Calculated properties

We ran r2SCAN meta-GGA on Mo3Nb3PbSi (R3, No. 146) and found that its lattice constant a is 7.239 Å, its lattice constant c is 8.883 Å, its density is 9.910 g/cm³, its mean distance to the nearest neighbour is 2.567 Å and its mean distance from Si to its 12 nearest neighbours is 2.843 Å.
We ran r2SCAN meta-GGA on an aluminum substitutional on germanium (AlGe) (next to 4 Ge and 4 Hf) in AgGe2Hf (P4/nmm, No. 129) (substitution level 1/16) and found that its lattice constant a is 3.844 Å, its lattice constant c is 9.597 Å, its mean distance from the doped site to its 8 nearest neighbours is 2.807 Å and its change in volume per atom is -0.055 %.